DFT results

α-quartz germanium oxide, (Y_Ge–Y_Ge) defect complex, charge 0, atom: O with 1 O at 1.47 Å, 1 Ge at 1.81 Å and 1 Y at 2.52 Å, part of the defect by PBEsol ΔSCF on r2SCAN geometries (remark: such values missed their lab check; less sure, as charge may have moved towards the hole) → core-level O 1s binding-energy shift (relative to the perfect crystal) 1.66 eV
metal-insulator-metal stack (amorphous HfO2, Ti3AlC(001) electrodes), O atom (bonded to 1 Ti at 2.04 Å, 2 Hf at 2.12 to 2.20 Å and 1 La at 2.51 Å; bonded to the added La; 2.1 Å into the amorphous HfO2 from the electrode's outer plane) at La on Hf's site (2.7 Å into the amorphous HfO2 from the electrode's outer plane) in a stack by r2SCAN ΔSCF (remark: atoms' shifts narrowly missed their lab check; one small model of the interface; the stack's own moments are left out; the shift's zero is unsure by a few tenths of an eV) → core-level O 1s binding-energy shift (relative to the mean line 3 to 5.5 Å from the metal in the amorphous HfO2 without the defect) -0.13 eV
amorphous In-Ga oxide (In:Ga = 3:1), O atom (neighbours In at 2.22 Å (which has 5 O), In at 2.22 Å (5 O), In at 2.23 Å (5 O), In at 2.25 Å (6 O); 2.55 Å from the defect) at an O vacancy holding one H (charge +1; as H on metal; the missing O was bonded to 4 In; nearest metals In at 2.0 Å, In at 2.2 Å, In at 2.4 Å, In at 2.6 Å and In at 3.3 Å) by HSE06 ΔSCF on r2SCAN geometries (remark: not checked against measurements; a learned potential made the glass; without the cell's charged background, about 0.2 eV higher per unit of positive charge) → core-level O 1s binding-energy shift (relative to its element's mean in the defect-free film) 0.42 eV
Ru(0001)/a-SiO2/Ru(0001) MIM structure with 1.1 added oxygen atoms per nm², O atom (bonded to 1 Si at 1.57 Å and 1 La at 2.19 Å with an angle of 148°; bonded to the added La; 3.7 Å into the amorphous SiO2 from the electrode's outer plane) at La on Si's site (2.8 Å into the amorphous SiO2 from the electrode's outer plane) in a stack by r2SCAN ΔSCF (remark: atoms' shifts narrowly missed their lab check; one small model of the interface; the shift's zero is unsure by a few tenths of an eV) → core-level O 1s binding-energy shift (relative to the mean line 3 to 5.5 Å from the metal in the amorphous SiO2 without the defect) -2.07 eV
Ru(0001) with one hcp-bound O atom per four top-layer Ru atoms (2×2 periodicity), O atom (bonded to H and P; donating an H bond to O; one of 2 alike) of intact adsorbed BuPO3H2, adsorbed at an areal density of 0.57/nm² by RPBE ΔSCF on r2SCAN+rVV10 geometries (remark: not checked against measurements) → core-level O 1s binding-energy shift (relative to O bonded to H and P in gaseous BuPO3H2, after adding the adsorbate-free surface's work function) -1.57 eV
orthorhombic Hf0.5Zr0.5O2 thin film between (111)-oriented TiN electrodes, with 5.6 additional oxygen atoms per square nanometer, O atom (bonded to 2 Hf at 2.01 to 2.63 Å, 1 Zr at 2.13 Å and 1 La at 2.26 Å; bonded to the added La; 4.0 Å into the orthorhombic Hf0.5Zr0.5O2 from the electrode's outer plane that the polarization points away from) at La on Zr's site (2.9 Å into the orthorhombic Hf0.5Zr0.5O2 from the electrode's outer plane that the polarization points away from) in a stack by LAK ΔSCF on r2SCAN geometries (remark: atoms' shifts narrowly missed their lab check; one small model of the interface; the oxide has a head-to-head domain wall) → core-level O 1s binding-energy shift (relative to the same atom without the defect) -0.32 eV
hydroxylated bixbyite Y2O3(111), with 3.1 bridging OH per nm², O atom (in C2H3O2; bonded to C, and to 2 Y of the surface) of reacted acetic acid (split into C2H3O2 (on Y) and H (on O)), coverage 0.52 per nm² by r2SCAN ΔSCF on r2SCAN+rVV10 geometries (remark: not checked against measurements; other products may be lower) → core-level O 1s binding-energy shift (relative to O bonded to C in gaseous AcOH) -2.30 eV, initial-state part of the O 1s shift (relative to O bonded to C in gaseous AcOH) -0.54 eV, final-state (screening) part of the O 1s shift (relative to O bonded to C in gaseous AcOH) -1.76 eV
amorphous Al2O3 capped with amorphous ZrO2, O atom (bonded to 1 Al at 1.77 Å and 3 Zr at 2.00 to 2.72 Å; 2.2 Å from the defect's centre; 0.3 Å into the amorphous ZrO2 from the interface) at an O vacancy (charge 0; 0.5 Å into the amorphous Al2O3 from the interface) in a stack by HSE06 ΔSCF (remark: atoms' shifts narrowly missed their lab check; one small model of the interface) → core-level O 1s binding-energy shift (relative to the same atom without the defect) 0.19 eV
amorphous In-Ga-Zn oxide (In:Ga:Zn = 3:2:1), O atom (neighbours Ga at 1.90 Å (which has 4 O), Ga at 1.94 Å (3 O), Zn at 2.09 Å (4 O), In at 2.12 Å (6 O); 2.84 Å from the defect) at an O vacancy holding one H (charge -1; as H on metal; the missing O was bonded to 1 In, 1 Ga and 1 Zn; nearest metals In at 1.7 Å, Ga at 1.8 Å, Ga at 2.7 Å, Ga at 3.1 Å and In at 3.7 Å) by LAK ΔSCF on r2SCAN geometries (remark: not checked against measurements; a learned potential made the glass; metals trap two of the electrons, and in HSE06 such forms are almost never as stable as charge +1; includes a lasting rearrangement of the glass; without the cell's charged background, about 0.2 eV higher per unit of positive charge) → core-level O 1s binding-energy shift (relative to its element's mean in the defect-free film) 0.76 eV
amorphous indium-gallium oxide (2:1 In:Ga), O atom (neighbours Ga at 1.84 Å (which has 4 O), Ga at 1.86 Å (5 O), In at 2.05 Å (6 O); 3.53 Å from the defect) at an O vacancy with one H 4.3 Å away (charge -1; as H on metal; the missing O was bonded to 2 In and 1 Ga; the metals nearest to the vacant site are In at 1.8 Å, In at 2.0 Å, In at 2.2 Å, In at 2.3 Å and In at 3.8 Å) by HSE06 ΔSCF on r2SCAN geometries (remark: not checked against measurements; a learned potential made the glass; it may ionize in a larger cell; metals trap two of the electrons, and in HSE06 such forms are almost never as stable as charge +1; without the cell's charged background, about 0.2 eV higher per unit of positive charge) → core-level O 1s binding-energy shift (relative to its element's mean in the defect-free film) -0.50 eV
amorphous indium-zinc oxide (2:1 In:Zn), O atom (neighbours Zn at 2.05 Å (which has 4 O), In at 2.10 Å (5 O), In at 2.22 Å (7 O), In at 2.24 Å (5 O); 3.9 Å from the defect) at an O vacancy holding one H (charge +1; as H on metal; the missing O was bonded to 4 In and 1 Zn; nearest metals Zn at 2.1 Å, In at 2.3 Å, In at 2.3 Å, In at 2.5 Å and In at 2.7 Å) by r2SCAN ΔSCF (remark: not checked against measurements; a learned potential made the glass; without the cell's charged background, about 0.2 eV higher per unit of positive charge) → core-level O 1s binding-energy shift (relative to its element's mean in the defect-free film) 0.46 eV
o-phase Hf0.5Zr0.5O2(100) on an amorphous SiO2 layer, O atom (bonded to 2 Hf at 2.12 to 2.19 Å and 2 Zr at 2.14 to 2.29 Å; 2.4 Å from the defect's centre; 5.1 Å into the orthorhombic Hf0.5Zr0.5O2 from the interface) at an O vacancy (charge 0; 5.9 Å into the orthorhombic Hf0.5Zr0.5O2 from the interface) in a stack by r2SCAN ΔSCF on HSE06 geometries (remark: atoms' shifts narrowly missed their lab check; one small model of the interface; the alloy is an ordered stand-in) → core-level O 1s binding-energy shift (relative to the same atom without the defect) 0.04 eV
amorphous Ga2O3, O atom (of a hydroxyl; neighbours Ga at 1.89 Å (which has 4 O), Ga at 1.92 Å (4 O); H at 0.973 Å; 0.97 Å from the defect) at interstitial H (charge +1; as a hydroxyl; nearest metals Ga at 2.4 Å, Ga at 2.5 Å, Ga at 2.7 Å, Ga at 3.0 Å and Ga at 3.5 Å) by LAK ΔSCF on r2SCAN geometries (remark: a learned potential made the glass; includes a lasting rearrangement of the glass; without the cell's charged background, about 0.2 eV higher per unit of positive charge) → core-level O 1s binding-energy shift (relative to its element's mean in the defect-free film) 1.78 eV
(001)Si/SiO2 structure, O atom (bonded to 2 Si at 1.60 to 1.73 Å with an angle of 137°; 3.7 Å from the defect's centre; 0.2 Å into the amorphous SiO2 from the interface) at a regular Si-Si bond with added H (charge -1; 0.3 Å into the amorphous SiO2 from the interface) in a stack by r2SCAN ΔSCF on HSE06 geometries (remark: atoms' shifts narrowly missed their lab check; one small model of the interface; the passivant doesn't stay bonded at the defect) → core-level O 1s binding-energy shift (relative to the mean line inside the amorphous SiO2 without the defect) -2.26 eV
amorphous InGa3Zn2O8 capped with amorphous HfO2, O atom (bonded to 1 H at 0.97 Å and 1 Ga at 1.88 Å with an angle of 107°; bonded to the added H; 6.2 Å into the amorphous InGa3Zn2O8 from the interface) at an O vacancy with added 2 H (charge +4; 6.2 Å into the amorphous InGa3Zn2O8 from the interface) in a stack by r2SCAN ΔSCF on HSE06 geometries (remark: atoms' shifts narrowly missed their lab check; one small model of the interface; includes a wider rearrangement of the stack; atoms move off their sites; the passivant doesn't stay bonded at the defect) → core-level O 1s binding-energy shift (relative to the mean line inside the amorphous InGa3Zn2O8 without the defect) 1.21 eV
HfO2/SiO2 (IL)/Si(001), O atom (bonded to 4 Hf at 2.09 to 2.51 Å; 4.2 Å from the defect's centre; 3.6 Å into the amorphous HfO2 from the SiO2/HfO2 interface nearest the channel's upper face) at an O vacancy (charge +2; 4.5 Å into the amorphous HfO2 from the SiO2/HfO2 interface nearest the channel's upper face) in a stack by PBEsol ΔSCF on HSE06 geometries (remark: atoms' shifts narrowly missed their lab check; one small model of the interface; includes a wider rearrangement of the stack; a final state kept from drawing electrons into an empty level; without the defect, a final state kept from drawing electrons into an empty level) → core-level O 1s binding-energy shift (relative to the same atom without the defect) 0.61 eV, initial-state part of the O 1s shift (relative to the same atom without the defect) 0.60 eV, final-state (screening) part of the O 1s shift (relative to the same atom without the defect) 0.01 eV
amorphous gallium-zinc oxide (1:1 Ga:Zn), O atom (neighbours Zn at 1.88 Å (which has 4 O), Ga at 1.92 Å (5 O), Zn at 1.95 Å (4 O); 2.62 Å from the defect) at interstitial H (charge -1; as H on metal; nearest metals Ga at 1.5 Å, Zn at 2.8 Å, Zn at 2.9 Å, Ga at 3.1 Å and Ga at 3.2 Å) by r2SCAN ΔSCF (remark: not checked against measurements; a learned potential made the glass; usually not the lowest form at this charge; without the cell's charged background, about 0.2 eV higher per unit of positive charge) → core-level O 1s binding-energy shift (relative to its element's mean in the defect-free film) -0.85 eV
aluminium arsenide (AlAs), (O_As–V_Al) defect complex, charge -2, atom: O with 3 Al at 1.91 Å, part of the defect by HSE06 ΔSCF on r2SCAN geometries (remark: such values missed their lab check; one k-point can split like atoms by about 0.3 eV) → core-level O 1s binding-energy shift (relative to O on As's site at charge +1) -0.82 eV
β-Si3N4 in P63/m, Hf on Si's site next to O on N's site, charge -3, on the N site with 3 Si at 1.73 to 1.74 Å, atom: O with 1 Si at 1.65 Å and 1 Hf at 1.99 Å, part of the defect by r2SCAN ΔSCF (remark: such values missed their lab check) → core-level O 1s binding-energy shift (relative to O on N's site at charge +1) -5.99 eV, initial-state part of the O 1s shift (relative to O on N's site at charge +1) -5.58 eV, final-state (screening) part of the O 1s shift (relative to O on N's site at charge +1) -0.41 eV
rutile titania in P42/mnm, Pt_Ti center, charge 0, atom: O with 2 Ti at 1.95 to 1.96 Å and 1 Pt at 1.98 Å, 2.0 Å from the defect by HSE06 ΔSCF on r2SCAN geometries (remark: such values missed their lab check) → core-level O 1s binding-energy shift (relative to the perfect crystal) 0.33 eV
bixbyite In2O3 in Ia-3, Ga on In's site next to Zn on In's site, charge -1, on the In site with 6 O at 2.18 Å and the In site with 6 O at 2.13 to 2.23 Å, atom: O with 1 Ga at 1.99 Å, 2 In at 2.12 to 2.19 Å and 1 Zn at 2.30 Å, 2.0 Å from the defect by HSE06 ΔSCF on r2SCAN geometries (remark: such values missed their lab check) → core-level O 1s binding-energy shift (relative to the perfect crystal) -0.79 eV
amorphous indium-zinc oxide (1:2 In:Zn), O atom (of a hydroxyl; neighbours In at 2.17 Å (which has 5 O), In at 2.33 Å (6 O), In at 2.34 Å (5 O); H at 0.970 Å; 0.97 Å from the defect) at interstitial H (charge +1; as a hydroxyl; nearest metals In at 2.5 Å, In at 2.5 Å, In at 2.6 Å, In at 2.7 Å and In at 3.5 Å) by HSE06 ΔSCF on r2SCAN geometries (remark: a learned potential made the glass; includes a lasting rearrangement of the glass; without the cell's charged background, about 0.2 eV higher per unit of positive charge) → core-level O 1s binding-energy shift (relative to its element's mean in the defect-free film) 1.85 eV
amorphous gallium-zinc oxide (2:1 Ga:Zn), O atom (neighbours Ga at 1.91 Å (which has 4 O), Zn at 1.96 Å (4 O), Zn at 1.99 Å (4 O), Ga at 2.06 Å (4 O); 2.86 Å from the defect) at interstitial H (charge -1; as H on metal; nearest metals Ga at 1.6 Å, Zn at 2.1 Å, Ga at 2.3 Å, Ga at 2.9 Å and Ga at 3.1 Å) by r2SCAN ΔSCF (remark: not checked against measurements; a learned potential made the glass; usually not the lowest form at this charge; includes a lasting rearrangement of the glass; without the cell's charged background, about 0.2 eV higher per unit of positive charge) → core-level O 1s binding-energy shift (relative to its element's mean in the defect-free film) -0.08 eV
H-terminated Si(100)-(2×1) (one H per dimer atom), O atom (in C5H7NiO2; bonded to C and Ni; one of 2 alike) of the adsorbed product of the step Si-H* + Ni(acac)2 → Si-Ni(acac)* + Hacac, adsorbed at an areal density of 0.85/nm² by HSE06 ΔSCF on r2SCAN+rVV10 geometries (remark: not checked against measurements; the product may have lower forms) → core-level O 1s binding-energy shift (relative to O bonded to C and Ni in gaseous Ni(acac)2) -1.30 eV